Task: estimate the HSE06 result for substitutional B on the Si site paired with substitutional Mg on the Si site in 4H-SiC (4H polytype, charge -1, spin 1, on the quasi-cubic site of Si and the quasi-cubic site of Si, about C1 symmetry, nucleus: Si with 4 C at 1.88 to 1.90 Å, 1.88 Å from the atom with the most spin) (remark: the ground state is unsure; the isotropic part lacks core polarization).
Answer: isotropic hyperfine interaction with the ²⁹Si nucleus 17.0 MHz and axial spin-dipolar term b of the ²⁹Si A-tensor (A∥ = a$_{iso}$ + 2b) -0.37 MHz

Task: estimate the ωB97M-V//r2SCAN+rVV10 result for the reaction O-AlEt2* + O3 → O-AlEt(CH2CH2-OOOH)* (oxidant's insertion; following O-H* + AlEt3 → O-AlEt2* + C2H6; the grafted Al is bonded to one O and one OH of the surface) on low-cristobalite SiO$_2$(101) with 4.9 single silanol groups per square nanometre (1.63 nm² slab cell) (remark: not checked against measurements; a higher saddle may lie on the way; a lower path may exist; a spin crossing wasn't calculated; one determinant describes ozone poorly).
Answer: TS energy vs. separated reactants -0.17 eV and ΔE‡_rev (referenced to an intermediate) 2.63 eV

Q: What does harmonic transition-state theory on r2SCAN+rVV10//rev-vdW-DF2 give for the reaction Ru(acac)2* → Ru(acac)* + acac* on Al/Ru-terminated RuAl(110) (acac: acetylacetonate) (remark: the same calculation in rev-vdW-DF2 missed its lab check on barriers; a much lower path may exist; DFT didn't follow the whole path; the slab's lower magnetic state isn't used)?
A: The log10(k$_f$/s⁻¹) at 200 °C is -5.2, the log10(k$_f$/s⁻¹) at 300 °C is -1.9, the log10(k$_f$/s⁻¹) at 400 °C is 0.4 and the common logarithm of the rate constant of the back reaction in s⁻¹ per site, at 300 °C and unit coverages is -3.7.

Q: What does PBEsol give for Mn on W's site at the ⟨100⟩ edge dislocation in W [Im-3m] (Burgers vector ⟨100⟩, line along ⟨011⟩, glide plane (011), one defect per 8.9 Å of line) (remark: the same calculation in r2SCAN missed its lab check)?
A: The defect–dislocation binding energy, positive for attraction is 2.02 eV.

Task: estimate the transition-state theory on r2SCAN+rVV10 result for the reaction Si-O + HCl → Si-Cl + H-O of one molecule with one Si-O bond in amorphous La2Si2O7 (at one 1.69 Å bond picked as typical, with the attacked Si bonded to 4 O, and the leaving O to 2 Si and 1 La at angles of 90° and 135° to the bond) (remark: not checked against measurements; a learned potential made the glass; other bonds change too; the search is unsure in glasses with a metal; the highest of 3 saddles; includes the molecule's move from another atom, where it may react more easily; leaves out any barrier to the bond's final parting; no tunnelling or back reaction).
Answer: log10 of the rate constant in s⁻¹ from the pre-reaction complex at 400 °C 12.2 and log10 of the rate constant in s⁻¹ from the pre-reaction complex at 900 °C 12.7

Task: estimate the r2SCAN result for cubic Rh1 Si1(110) [P2$_1$3] (B20 structure, 16.6 Å slab, relaxed in the 1×1 cell, cut between atomic planes 0.44 Å apart, with Si outermost on both sides, for the Rh atom 1.41 Å below the outermost atom).
Answer: z − z$_{bulk}$ (z along the outward surface normal) 0.08 Å, lateral displacement relative to the bulk-terminated position 0.03 Å, Bader charge -0.81 e and nearest Rh–Si separation 2.402 Å

Q: What does HSE06 ΔSCF give for an O atom (bonded to 4 Hf at 2.05 to 2.80 Å; 3.6 Å from the defect's centre; 3.4 Å into the amorphous HfO2 from the interface) at an O vacancy with added 2 F (charge 0; 0.2 Å into the amorphous HfO2 from the interface) in a stack of amorphous HfO$_2$/amorphous InGa$_3$Zn$_2$O$_8$ heterostructure (remark: atoms' shifts narrowly missed their lab check; one small model of the interface; includes a wider rearrangement of the stack; a lower structure may be missing)?
A: The O 1s BE shift (reference: mean peak position inside the amorphous HfO$_2$, defect absent) is -0.38 eV.

Task: estimate the binary-encounter-Bethe (BEB) theory on G0W0 levels//ωB97X-D3(BJ) result for gaseous Ni(CO)3 (name: tricarbonylnickel) (remark: not checked against measurements).
Answer: peak electron-impact TICS 13.1 Å² and E(σ$_{max}$) for electron-impact ionization 104 eV

Q: What does r2SCAN give for a Ga atom (with a share of the trapped electrons; neighbours O at 1.87, 1.90 and 1.99 Å; nearest metal Ga at 2.46 Å; 4.18 Å from the defect) at interstitial H (charge -1; as a hydroxyl; nearest metals Zn at 2.4 Å, Zn at 2.5 Å, Ga at 2.6 Å, Ga at 2.8 Å and Zn at 3.0 Å) in amorphous Ga-Zn-O with Ga:Zn = 1:1 (remark: such values missed their lab check; a learned potential made the glass; metals trap two of the electrons; includes a lasting rearrangement of the glass)?
A: The ⁷¹Ga C_Q is 20.8 MHz and the EFG tensor asymmetry is 0.49.

Q: What does PBEsol on HSE06 geometries give for substitutional Co on the Hf site in hafnon (HfSiO$_4$) (charge +1, spin 3, about C1 symmetry, nucleus: Si with 4 O at 1.59 to 1.67 Å, 3.34 Å from the atom with the most spin) (remark: a lower, rearranged state exists; the ground state is unsure; the isotropic part lacks core polarization)?
A: The isotropic hyperfine interaction with the ²⁹Si nucleus is 3.70 MHz and the axial spin-dipolar term b of the ²⁹Si A-tensor (A∥ = a$_{iso}$ + 2b) is -0.26 MHz.

Task: estimate the r2SCAN+rVV10//rev-vdW-DF2 result for the reaction MoCp(CO)2(NO)* → MoCp(CO)(NO)* + CO* on Mo(110) precovered with 9.1 CO per nm² (simulation cell of 1.75 nm² in the surface plane) (remark: the same calculation in rev-vdW-DF2 missed its lab check on clean surfaces' barriers; the barrier may be too high, as the path starts above the reactants' lowest state; any barrier to entering the layer is left out).
Answer: apparent activation energy relative to the gas-phase reactant -4.18 eV

Q: What does PBEsol give for the B step edge (close-packed, triangular microfacet) on the (111) face of cubic Co [Fm-3m] (no reconstruction, monolayer-high, from the (775) vicinal surface with 13.4 Å wide terraces) (remark: the same calculation in r2SCAN+rVV10 missed its lab check)?
A: The formation energy per step-edge period is 468 meV and the step formation energy β per unit length is 191.1 meV/Å.